Crystal & Symmetry & Theory & Remark & Result \\
\hline
cubic CaLu₂ intermetallic & No. 227 & r²SCAN & - & field gradient Vzz (Ca) 0.00 ×10²¹ V/m²; field gradient Vzz (Lu) -6.16 ×10²¹ V/m²; field gradient's asymmetry (Lu) 0.00; quadrupole coupling size (Lu) 520 MHz; highest NQR line (Lu) 111 MHz \\
orthorhombic Bi₃NaO₄Br₂ & No. 38 & HSE06 & - & calculated least direct gap 3.83 eV; calculated band gap with spin-orbit coupling 2.73 eV; calculated least direct gap with spin-orbit coupling 3.35 eV \\
tetragonal MgNbRu₂ intermetallic & No. 123 & r²SCAN & - & elastic constant (C11) 356 GPa; elastic constant (C12) 123 GPa; elastic constant (C13) 101 GPa; elastic constant (C33) 249 GPa; elastic constant (C44) 67.3 GPa; elastic constant (C66) 100 GPa \\
AlMnCu₂ Heusler alloy & - & r²SCAN & - & electrons per atom (filled shells, Cu 3d) 9.7; band centre from the Fermi level (filled shells, Cu 3d) -3.69 eV; electrons per atom (filled shells, Mn 3d) 5.6; band centre from the Fermi level (filled shells, Mn 3d) -3.09 eV; electrons per atom (filled shells, Al 3p) 3.0; band centre from the Fermi level (filled shells, Al 3p) -3.69 eV \\
rhombohedral sodium erbium zirconium sulfide (Na₃Er₃ZrS₈) & No. 166 & r²SCAN & - & distance to the next valence band 0.00 eV \\
monoclinic Zr₂RhGa₃ intermetallic & No. 8 & r²SCAN & - & mean Bader basin volume (Zr) 15.0 Å³; mean Bader basin volume (Rh) 21.3 Å³; mean Bader basin volume (Ga) 17.5 Å³ \\
monoclinic rubidium iron sulfide (Rb₃FeS₃) & No. 14 & r2SCAN+rVV10 & - & elastic constant (C11) 36.9 GPa; elastic constant (C12) 12.3 GPa; elastic constant (C13) 19.9 GPa; elastic constant (C22) 30.2 GPa; elastic constant (C23) 13.1 GPa; elastic constant (C33) 38.4 GPa \\
MgIr3Si7 & R-3c & r²SCAN & metallic, and in good metals electrons carry most of the heat & bulk over shear modulus 2.05; longitudinal sound speed 6.10 km/s; transverse sound speed 3.31 km/s; mean sound speed 3.70 km/s; Debye temperature 448 K; minimum lattice thermal conductivity 1.2 W/(m K) \\
monoclinic Ba₃In₄Sn₂ intermetallic & No. 12 & r²SCAN & - & formation energy -0.7 eV/atom \\
rhombohedral lithium calcium cadmium chloride (Li₂CaCdCl₆) & No. 146 & r2SCAN shifted to the HSE06 gap & - & refractive index at long wavelengths 1.74; electronic permittivity 3.02; refractive index at 589 nm 1.76; birefringence at long wavelengths 0.010; birefringence at 589 nm 0.010; Abbe number 42 \\
hexagonal CuAl intermetallic & No. 187 & r²SCAN & - & states at the Fermi level per eV per atom of its element (Cu 3d) 0.071; states at the Fermi level per eV per atom of its element (Al 3p) 0.18 \\
tetragonal lanthanum yttrium indium oxide (LaY₂InO) & No. 123 & r²SCAN & - & bulk modulus 79 GPa \\
hexagonal vanadium indium aluminum nitride (V₄InAlN₂) & No. 187 & r²SCAN & - & quadrupole coupling size (Al) 13.8 MHz; highest NQR line (Al) 4.13 MHz; field gradient Vzz (N) 0.27 ×10²¹ V/m²; field gradient's asymmetry (N) 0.47; quadrupole coupling size (N) 0.135 MHz; highest NQR line (N) 0.117 MHz \\
D03 WTa₃ & - & r²SCAN & - & states at the Fermi level per eV per atom of its element (Ta 5d) 0.87; states at the Fermi level per eV per atom of its element (W 5d) 0.72 \\
orthorhombic IrCu₅Al₆ intermetallic & No. 71 & r²SCAN & - & elastic constant (C11) 259 GPa; elastic constant (C12) 143 GPa; elastic constant (C13) 51.3 GPa; elastic constant (C22) 187 GPa; elastic constant (C23) 133 GPa; elastic constant (C33) 281 GPa \\
trigonal sodium lithium protactinium bromide (NaLiPaBr₆) & No. 163 & r2SCAN+rVV10 & - & formation energy -1.7 eV/atom \\
monoclinic La₄AsP₂Se & No. 10 & r2SCAN+rVV10 & - & formation energy -2.0 eV/atom \\
tetragonal Ca₅Sn₃ intermetallic & No. 140 & r²SCAN & - & mean Bader basin volume (Ca) 17.3 Å³; mean Bader basin volume (Sn) 56.5 Å³ \\
Rb2CeAu2Se4 & C2/m & r2SCAN+rVV10 & - & hole mass (along b) 0.38 m_e; hole mass (at 3° from a) 7.3 m_e; hole mass (at 3° from the normal to the ab plane) 41 m_e \\
ZnRhPuO6 & P-31c & r²SCAN & - & sizes of spin moments (with spin-orbit coupling, Pu) 1.18 μB \\
YAg4Al2 & I4/mmm & r²SCAN & - & electrons per atom (filled shells, Y 4d) 2.2; band centre from the Fermi level (filled shells, Y 4d) -2.46 eV; electrons per atom (filled shells, Ag 4d) 9.8; band centre from the Fermi level (filled shells, Ag 4d) -5.50 eV; electrons per atom (filled shells, Al 3p) 2.7; band centre from the Fermi level (filled shells, Al 3p) -3.50 eV \\
Mn2CrS6 & C2/m & r2SCAN+rVV10 & - & bulk modulus 42 GPa \\
monoclinic La₄CoBi intermetallic & No. 12 & r²SCAN & - & colour CIELAB (L*) 76; colour CIELAB (a*) 1; colour CIELAB (b*) 1; colour CIELAB (C*) 2 \\
La6RhAu3 & P21/c & r²SCAN & - & plasma frequency 1.64 eV; rms Fermi velocity 1.84 ×10⁵ m/s; resistivity times mean free path 36.9 ×10⁻¹⁶ Ω m²; lowest plasma frequency 1.42 eV; highest plasma frequency 1.93 eV; resistivity times mean free path along best axis 29.3 ×10⁻¹⁶ Ω m² \\
Mn2CoGe & Imm2 & r²SCAN & - & quadrupole coupling size (Ge) 12.3 MHz; highest NQR line (Ge) 2.00 MHz \\
hexagonal cesium potassium gold phosphide (Cs₂K₃AuP₂) & No. 194 & r2SCAN+rVV10 & - & volume 35 Å³/atom \\
hexagonal LaCuAgZn₃ intermetallic & No. 187 & r²SCAN & - & permittivity at 633 nm (ε1) -5.6; permittivity at 633 nm (ε2) 15 \\
hexagonal calcium rhodium phosphide (Ca₅Rh₁₉P₁₂) & No. 189 & r²SCAN & - & interband ε2 (3 eV) 13; interband ε2 (5 eV) 7.0 \\
tetragonal barium rhodium platinum arsenide (Ba₂RhPt₃As₄) & No. 115 & r²SCAN & - & formation energy -0.8 eV/atom \\
tetragonal francium lithium iodide (FrLiI₂) & No. 129 & r2SCAN shifted to the HSE06 gap with spin–orbit coupling & - & refractive index at 589 nm (across c) 1.90; refractive index at 589 nm (along c) 1.88 \\
trigonal Sc₂Mg₃Cu₄ intermetallic & No. 164 & r²SCAN & - & mean Bader charge (Sc) 1.45 e; mean Bader charge (Mg) 1.47 e; mean Bader charge (Cu) -1.83 e \\
orthorhombic Y₂Rh₂ZnAl intermetallic & No. 72 & r²SCAN & - & volume 19 Å³/atom \\